Simulation summary

formula, space group, case, functional, remark, N(E) within ~0.4 eV of E_F [states/eV per atom]
La4SbP2Se, P2/m, "C substituting for P (site 1 of 2), 1 in 8", LDA, -, 0.270
TiAl5, Cmmm, -, HISS, -, 0.470
Ba2Mg4In3Ga, C222, "Zn substituting for In (4-fold site), 1 in 9", PBEsol, -, 0.596
SrNbO₃, R3̄c, "point defect V_{Nb}×, 40 atoms per supercell", r²SCAN+rVV10, doubtful, 0.134